Within MS-B86bl, a neutral Cd-on-Te antisite defect (Cd_Te) (next to 4 Cd and 2 Sn) in tetragonal CdSn4Te5 (I4/mmm) (50 atoms per supercell) is found to have a density of states N(E) averaged over approximately EF ± 0.4 eV of 0.210 states/eV per atom.
monoclinic La4SbTe2S (P2/m) was studied in DFT-r2SCAN, where its density of states N(E) averaged over approximately EF ± 0.4 eV equals 0.512 states/eV per atom.
Au incorporated on the Pd sublattice (Au_Pd) in tetragonal PdAgZn2 (P4/mmm) (1 out of 8) was studied in DFT-HSE06, where its density of states N(E) averaged over approximately EF ± 0.4 eV equals 0.270 states/eV per atom.
Within DFT-PBEsol, a neutral Rh vacancy (site 3 of 3) in Sr2Rh4PdSb3 (P-4m2) (30-atom cell) is found to have a density of states N(E) averaged over approximately EF ± 0.4 eV of 0.635 states/eV per atom.